First-principles data

[hybrid DFT (HSE06)] N on Si's site with added H near the interface of pseudomorphic Si0.75Ge0.25 on Si(001), at a depth of 0.3 Å in the Si0.75Ge0.25 from interface 1 (remark: one site in one model; this method missed its lab check): A_iso(73Ge) of the atom with the highest spin population, q = +1 = -26.0 MHz
[hybrid DFT (HSE06)] near-interface V_Si for HfO2/SiO2 on Si0.5Ge0.5(001) with the in-plane lattice constant of Si, site 7.4 Å inside Si0.5Ge0.5 from interface 1, where the upper (001) face of Si0.5Ge0.5 meets SiO2, with 4 Si nearest neighbours (remark: one site in one model; the defect moves or rebonds away from this site; its rebonding leaves an atom further out short of a bond; this method missed its lab check): A_iso(73Ge) of the atom with the highest spin population, q = +1 = -148.9 MHz